Calculated properties

the calcium copper oxide CaCu3O4 (Pm-3n, #223) (temperature: 300, grain: 50) was studied in r2SCAN+U, where its share of the heat-carrying phonons' scattering that is by four-phonon collisions at 300 K by the Boltzmann equation in r2SCAN+U equals 4.3 %, its free path beyond which half of the heat is carried at 300 K by the Boltzmann equation in r2SCAN+U equals 57.5 nm and its share of the lattice thermal conductivity in r2SCAN+U at 300 K that is left in grains of 50 nm equals 51 %.